First-principles data

With r²SCAN, we obtain for rhombohedral Ni3CuPdSc (R3m) a volume of 12.8 Å³ per atom.